First-principles data

the gas-phase dissociative ionization e⁻ + Ta(OMe)2 → Ta(OMe)⁺ + OCH3 + 2 e⁻ by ωB97M-V//ωB97X-D3(BJ) (remark: not checked against measurements; a ground state's spin is unsure) => thermochemical threshold at 0 K 12.07 eV
pristine NiAl (110) facet, Cl atom (bonded to Ga) of intact adsorbed GaCl3, areal coverage of 1.08 per square nanometer by r2SCAN ΔSCF on r2SCAN+rVV10 geometries (remark: its lab check passed, but had no case like this; at best metastable, as a reacted form is lower) => Cl 2p3/2 BE (vs. E_F, one-point calibration to experiment) 198.26 eV
defect of charge +2 consisting of holes self-trapped as a peroxide in an amorphous oxide of indium, gallium and zinc in the atomic ratio 4:2:3 by HSE06 (relaxed in HSE06) (remark: a learned potential made the glass; not checked against measurements, and a related check on crystals missed) => standard deviation over sites at the top of the valence band of the effective correlation energy U 0.27 eV
Au (Fm-3m), free-standing 1.24 nm thick (100) film, number of atomic layers N = 6 by RPBE on rescaled r2SCAN geometries (remark: this method missed its lab check on elements' work functions) => work function Φ 4.91 eV
the aqueous cleavage of the Si-O bond of Si(OSiH3)2F-OSiH3 (a cluster model of SiO2) by water (helped by H2SO4), 3 further explicit waters, etchant at 1 mol/L, its parts already together, associative path by LC-ωPBE-D3(BJ)/SMD//B3LYP-D4 (remark: this method missed its lab check) => Gibbs free energy change from the separated reactants to the product complex at 25 °C 42.7 kJ mol⁻¹
amorphous InGaZnO4 of low density (5.53 g/cm³), In atom (bonded to 5 O; 3.94 Å from the defect) at interstitial H (charge +1; as a hydroxyl; nearest metals Ga at 2.4 Å, Ga at 2.6 Å, Zn at 2.6 Å, Zn at 2.9 Å and Ga at 3.0 Å) by r²SCAN (remark: such values missed their lab check, which had only other elements; a learned potential made the glass) => C_Q (e²qQ/h) of ¹¹⁵In 221 MHz, η_Q 0.53
Zr-Ni-Al compound Zr5Ni4Al (P4/m), r2SCAN-relaxed structure by HSE06 => product of bulk resistivity and electron mean free path for current along a, with constant mean free path 29.3 ×10⁻¹⁶ Ω m², c-axis ρ₀λ figure of merit in the constant-mean-free-path approximation 16.7 ×10⁻¹⁶ Ω m², ρλ (constant λ, from direction-averaged σ) 23.4 ×10⁻¹⁶ Ω m²
first transition state in the aqueous cleavage of the Si-N bond of Si(NH2)3-NHSiF3 (a cluster model of silicon nitride) by F⁻, 3 further explicit waters, etchant at 1 mol/L, associative path; at this point: Si-F forms by ωB97M-V/SMD//B3LYP-D4 => Si–N(leaving group) Wiberg bond index 0.64, IAO atomic charge at the Si centre 1.73 e, IAO charge on the leaving N -1.22 e, Wiberg bond index of the forming Si–F bond 0.17
4-atom Cu cluster on bare bixbyite In2O3(111), most stable flat-lying geometry by r2SCAN+rVV10 => minimum Cu-Cu interatomic distance in the cluster 2.31 Å, min. distance to a surface oxygen atom 1.86 Å, total Bader charge of the cluster 1.09 e, total Hirshfeld spin moment of the cluster 0.0 Bohr magnetons, energy to detach the cluster from the support with its shape held frozen (positive if bound) 5.12 eV
Zr-doped m-HfO2 (P21/c), 25 cat% Zr, zero pressure, one Hf24Zr8O64 SQS by HSE06 (remark: not checked against measurements) => ⟨ε_∞⟩ 4.33
polar orthorhombic HfO2 (Pca2_1), Hf-site Ti, most stable configuration of each charge state by HSE06 (remark: the supercell may bias an open shell's anisotropy; not checked against measurements) => gradient of formation energy against tensile biaxial strain, (001) plane, charge -2, p-type limit (E_F at VBM) -53 meV/%, linear coefficient of E_f(ε) for uniaxial stress in the [100] direction, ε > 0 in tension, charge state -2, ε_F at the VBM 30 meV/%
the gas-phase dissociative ionization e⁻ + CoFCl2 → CoFCl + Cl⁺ + 2 e⁻ by r2SCAN-D4//ωB97X-D3(BJ) (remark: not checked against measurements) => thermochemical threshold at 0 K 15.78 eV